Compound & Space group & System & Theory & Remark & Result \\
\hline
single Mo atom on freestanding 1H-MoSe2 monolayer with two adjacent Se column vacancies (four Se atoms missing) & - & where it lands & r²SCAN+rVV10 & - & Bader charge of Mo 0.55 e; Hirshfeld moment of Mo 0.29 μB; net spin moment 0 μB; shortest Mo-Mo distance 2.44 Å; shortest Mo-Se distance 2.50 Å \\
wurtzite AlN & #186 & H interstitial (H_i), charge 0, spin 1/2, about C3v symmetry, nucleus: Al with 4 N at 1.88 to 1.90 Å, 3.96 Å from the atom with the most spin, mean of 3 alike & DD-PBE0 on HSE06 geometries & this charge is never the stable one; the isotropic part lacks core polarization & isotropic ²⁷Al hyperfine coupling a 28.0 MHz; axial ²⁷Al hyperfine coupling b (A∥ = a + 2b) 2.73 MHz \\
N on O's site in amorphous In-Ga-Zn oxide (In:Ga:Zn = 2:3:1) & - & - & hybrid DFT (HSE06) & a learned potential made the glass; not checked against measurements, and a related check on crystals missed; a single hole may be bound too weakly & standard deviation over sites of the effective correlation energy U 0.62 eV \\
clean copper (111) surface & - & bis(ethylcyclopentadienyl)ruthenium adsorbed on a full inhibitor layer of hexanethiol (bound by HexSH → C6H13S* + ½ H2; 6.1 per nm²), 1.48 nm² cell, gas at 10 Pa & transition-state theory on rev-vdW-DF2//r²SCAN+rVV10 & not checked against measurements; with estimated vibrations & log10 of the equilibrium fractional coverage by the intact molecule, ignoring reactions (250 °C) -11.6 \\
β-Si3N4 & - & substitutional Au on the Si site (Au_Si), charge -2, spin 1/2, about C1 symmetry, nucleus: N with 2 Si at 1.66 to 1.67 Å and 1 Au at 2.09 Å, 2.09 Å from the atom with the most spin & r²SCAN on HSE06 geometries & in a test radical the isotropic part was over 25% off the all-electron value & isotropic ¹⁴N hyperfine coupling a 55.9 MHz; axial ¹⁴N hyperfine coupling b (A∥ = a + 2b) 13.1 MHz \\
amorphous form of Ga2O3 & - & Ga atom (bonded to 4 O; 3.99 Å from the defect) at interstitial H (charge +1; as a hydroxyl; nearest metals Ga at 2.3 Å, Ga at 2.4 Å, Ga at 2.4 Å, Ga at 2.8 Å and Ga at 3.0 Å) & LAK on r²SCAN geometries & such values missed their lab check; a learned potential made the glass & quadrupole coupling C_Q of ⁷¹Ga -17.3 MHz \\
ZnInGaO4 & R3m & Au on In's site & DD-RSH-CAM & - & distance from the Au atom to its nearest neighbour, O (charge +2) 2.00 Å; displacement of the Au atom from the lattice site (charge +2) 0.01 Å; distance from the Au atom to its nearest neighbour, O (charge +1) 2.01 Å; displacement of the Au atom from the lattice site (charge +1) 0.01 Å; distance from the Au atom to its nearest neighbour, O (charge 0) 2.02 Å; displacement of the Au atom from the lattice site (charge 0) 0.01 Å \\
two-atom system of uncharged Nb and In in free space & - & lowest electronic state found, relative to the separate atoms & scalar-relativistic ωB97M-V & not checked against measurements & interaction energy (0.8 Å apart) 583.1 eV; interaction energy (0.9 Å apart) 355.8 eV; interaction energy (1 Å apart) 226.3 eV; interaction energy (1.1 Å apart) 148.6 eV; interaction energy (1.2 Å apart) 99.63 eV; interaction energy (1.3 Å apart) 67.33 eV \\
Gd-substituted wurtzite AlN (33.3% cation-site substitution) & - & (0001) film at 0% biaxial strain, one quasi-random Al32Gd16N48 cell & r²SCAN+rVV10 & not checked against measurements & static permittivity perpendicular to c (at fixed strain) 10.85; static permittivity along c (at fixed strain) 13.77 \\
Yb-substituted wurtzite AlN (16.7% cation-site substitution) & - & stress-free, one quasi-random Al40Yb8N48 cell, single domain & DFT (LDA) & the same calculation in r2SCAN+rVV10 missed its lab check & piezoelectric constant d33 11.8 pm/V; piezoelectric constant d31 -4.8 pm/V; piezoelectric constant d15 -3.8 pm/V; piezoelectric constant d33,f of a clamped film (along c) 7.32 pm/V \\
graphite (0001) substrate & - & one impact of a neutral 36 eV Ar atom, incident along the normal, on a line that passes 0.70 Å from C at the top and 0.72 Å from C at the top, slab at 0 K, depths below the host's highest atom, negative above it & r²SCAN molecular dynamics & one trajectory, not a mean & gain in potential energy (at 66.8 fs) 24.85 eV; gain in potential energy (at 93.7 fs) 18.84 eV; gain in potential energy (at 113.4 fs) 17.45 eV; gain in potential energy (at 128.3 fs) 16.89 eV; gain in potential energy (at 144.3 fs) 10.88 eV; gain in potential energy (at 185 fs) 14.75 eV \\
amorphous ZrSiO4 network & - & reaction Zr-O + H2O → Zr-OH + H-O of one molecule with one Zr-O bond, mean over 3 typical bonds & rev-vdW-DF2 on r²SCAN+rVV10 geometries & the same calculation in r2SCAN+rVV10 missed its lab check on reaction energies; a learned potential made the glass; the search is unsure in glasses with a metal; at some sites the attacked bond doesn't fully break; at some sites it includes a lasting rearrangement of the glass & reaction energy (from the free gas and the empty glass, negative if favourable) 0.69 eV \\
amorphous oxide with a metal composition of In:Ga:Zn = 3:2:1 & - & O atom (bonded to 1 In and 2 Ga; to 2 Ga without the defect; 3.91 Å from the defect) at an O vacancy (charge +2; the missing O was bonded to 4 In; nearest metals In at 2.4 Å, In at 2.6 Å, In at 2.6 Å, In at 2.7 Å and Ga at 3.8 Å) & LAK on r²SCAN geometries & such values missed their lab check; a learned potential made the glass & quadrupole coupling C_Q of ¹⁷O 3.71 MHz \\
rock salt GaN with Mg on 25% of the cation sites and Zr on 25% of the cation sites & - & stress-free, one quasi-random Ga24Mg12Zr12N48 cell & DFT (r2SCAN) & the same calculation in r2SCAN+rVV10 missed its lab check & energy relative to the wurtzite phase 254.4 meV per formula unit \\
amorphous oxide with a metal composition of In:Ga:Zn = 4:1:1 & - & O atom (bonded to 2 In and 1 Ga; 3.73 Å from the defect) at interstitial H (charge +1; as a hydroxyl; nearest metals In at 2.7 Å, In at 2.8 Å, In at 2.9 Å, In at 3.0 Å and In at 3.1 Å) & HSE06 on r²SCAN geometries & such values missed their lab check; a learned potential made the glass; includes a lasting rearrangement of the glass & quadrupole coupling C_Q of ¹⁷O 5.46 MHz \\
amorphous indium gallium oxide with an atomic In:Ga ratio of 2:1 & - & In atom (bonded to 6 O; to 7 O without the defect; 2.65 Å from the defect) at interstitial H (charge -1; as a hydroxyl; nearest metals Ga at 2.4 Å, In at 2.6 Å, In at 2.6 Å, Ga at 2.8 Å and In at 2.9 Å) & DFT (r2SCAN) & such values missed their lab check, which had only other elements; a learned potential made the glass; metals trap two of the electrons, and in HSE06 such forms are almost never as stable as charge +1 & quadrupole coupling C_Q of ¹¹⁵In 219 MHz; field-gradient asymmetry η 0.70 \\